Simulation summary

Task: estimate the r2SCAN on HSE06 geometries result for B on Si's site next to Ge on Si's site in alpha-quartz SiO2 (space group P3221) (charge 0, spin 1/2, about C1 symmetry, nucleus: Ge with 4 O at 1.72 to 1.77 Å, part of the defect, 1.77 Å from the atom with the most spin) (remark: the isotropic part lacks core polarization).
Answer: isotropic hyperfine coupling A_iso of the ⁷³Ge nucleus 24.5 MHz and uniaxial part (A∥ − A_iso)/2 of the Ge-73 hyperfine tensor 0.48 MHz

Task: estimate the PBE0-D3(BJ)//ωB97X-D3(BJ) result for the reaction AlF2(g) + e⁻ → AlF⁺(g) + F⁻(g) + e⁻ (remark: not checked against measurements).
Answer: thermochemical onset at 0 K 10.87 eV